r2SCAN run on In₃AlNAs₃ [No. 25], 2 GPa finished: lattice constant a = 3.915 Å, lattice constant b = 4.090 Å, lattice constant c = 11.12 Å, density = 5.689 g/cm³, mean distance to the nearest neighbour = 2.391 Å, mean distance from the N site to its 4 nearest neighbours = 2.177 Å
r2SCAN run on AgIr₇ [No. 123] finished: lattice constant a = 2.725 Å, lattice constant c = 15.70 Å, density = 20.70 g/cm³, mean distance to the nearest neighbour = 2.690 Å, shortest distance from Ir to its first shell of neighbours = 2.659 Å, longest distance from Ir to its first shell of neighbours = 2.897 Å